Calculated properties

Ag2Pd(001) (space group #62), 18.1 Å film; r2SCAN+SOC; calculated E_gap 0.00 eV
Ni4Co2PtMnB8 (space group #8); LAK; calculated E_gap 0.00 eV
ordered CdS0.8Se0.2(100) (space group #82), 4.6 Å film; DFT-LDA; calculated E_gap 1.44 eV
AlMoTiC(11-20) (space group #186), 6.0 Å film; r2SCAN meta-GGA; calculated E_gap 0.00 eV
RuIr2Cu2Al4 (space group I-4m2), (100) surface, 4.0 Å film; optB88-vdW (remark: doubtful: the gap is so narrow that the bands may be crossed or inverted); calculated E_gap 0.05 eV
In2RbCsO2(010) (space group #8), 7.1 Å film; HSE06 hybrid DFT (remark: doubtful: the cells may differ in a second way, such as a distortion that only some of them made, so their differences needn't come from the stated change); calculated E_gap 1.60 eV
NiAgAl2 (space group P4/mmm), (110) surface, 10.2 Å film; HSE06 hybrid DFT; calculated E_gap 0.00 eV
Ga2InAs2Sb(010) (space group #8), 10.5 Å film; WC; calculated E_gap 0.75 eV
Cu2AgPt(11-20) (space group #166), 4.1 Å film; DFT (PBEsol); calculated E_gap 0.00 eV
AlMoHf6(100) (space group #139), 6.8 Å film; HSEsol; calculated E_gap 0.00 eV
InZn5Zr6(001) (space group #71), 6.5 Å film; r2SCAN+SOC; calculated E_gap 0.00 eV
MoK2Cl4Br2 (space group #12); r2SCAN meta-GGA (remark: doubtful: the gap is so narrow that the bands may be crossed or inverted); calculated E_gap 0.13 eV
RbTlCdSe2 (space group C2/m); HISS; calculated E_gap 2.13 eV
K2NiF4-type Ca2SiO4(100), 5.3 Å film; HSEsol; calculated E_gap 3.33 eV
ordered Al0.625In0.375Se (space group #8); r2SCAN+D3(BJ); calculated E_gap 1.48 eV
InSiO3(11-20) (space group #162), 9.5 Å film; HISS; calculated E_gap 4.47 eV
CuRuO4, slab cut parallel to the (010) plane, about 9 Å thick ({100} on the underlying tetragonal axes), with S for the outermost O; DFT-LDA; calculated E_gap 0.00 eV
InPtMg, slab cut parallel to the (100) plane, about 14 Å thick, with Al for the outermost In; DFT (PBEsol); calculated E_gap 0.00 eV
ZnCd2Mg2S3Se2 (space group #8); HSE06 hybrid DFT; calculated E_gap 2.58 eV
ScLiTe2 (space group #58); HSE06 hybrid DFT; calculated E_gap 1.16 eV
Co3Ni2Si5 (space group P4/mmm), (110) surface, 3.9 Å film; r2SCAN meta-GGA; calculated E_gap 0.00 eV
BaAlSnH (space group P3m1), (11-20) surface, 6.9 Å film; HISS; calculated E_gap 0.46 eV
Ga2Zn2Pt2Sc(0001) (space group #166), 20.7 Å film; HSE06 hybrid DFT; calculated E_gap 0.00 eV
Au2MgCa (space group #123); HISS+SOC; calculated E_gap 0.00 eV
GaSF (space group R3m), sheet, 2 layers; HISS; calculated E_gap 1.72 eV
SnIn(110) (space group #141), 6.9 Å film; HSE06 hybrid DFT; calculated E_gap 0.00 eV; vs measured: bulk SnIn (phase not stated): band gap 0 eV (a metal, no gap)
PtTaGe (space group #62); HISS+SOC; calculated E_gap 0.00 eV
Hg3BeS4(100) (space group #121), 8.4 Å film; r2SCAN meta-GGA; calculated E_gap 1.15 eV
BiY2Te(11-20) (space group #166), 4.4 Å film; HSE06 hybrid DFT; calculated E_gap 0.00 eV
ordered Sc0.5Al0.5N (space group #115); AM05; calculated E_gap 2.07 eV
GaZnTi (space group #187); HSE06 hybrid DFT; calculated E_gap 0.00 eV
Ge4P5N3 (space group #146); SCAN; calculated E_gap 0.00 eV